Calculations on a neutral Mo vacancy in V2WMoTe8 [P3m1] (48-atom cell) with r²SCAN (remark: doubtful) yield a total magnetization of the cell of 8.005 Bohr magnetons.

With GGA-PBEsol, we obtain for Ni substituting for Au in CeAu4Zn2 [I4/mmm] (1 in 16) a total magnetization of the cell of 1.74 Bohr magnetons, a maximum local spin moment of 0.504 Bohr magnetons, a N(E) within ~0.4 eV of E_F of 1.464 states/eV per atom and a spin polarization near the Fermi level of 32.49 %.

Calculations on V(Sn)^0 (site 2 of 3) in trigonal Ge11Si2Sn3 [No. 156] (cell size N_atoms = 48) with WC (remark: doubtful: the moment doesn't fit the electron count, so bands are partly filled on this k-mesh) yield a total magnetization of the cell of 0.660 Bohr magnetons and a maximum local spin moment of 0.210 Bohr magnetons.

Calculations on Cl(F) in cubic CaCs2F6Mn [No. 225] (1/18 substitution) with DFT-LDA yield a total magnetization of the cell of 15 Bohr magnetons and a maximum local spin moment of 4.870 Bohr magnetons.